Computed values

Zn2CdF2Br4 in I4/mmm; r²SCAN (remark: doubtful: it includes the strain energy of another functional's geometry); energy of mixing from Cd3F2Br4 and Zn3F2Br4 in the I4/mmm structure -13.46 meV/atom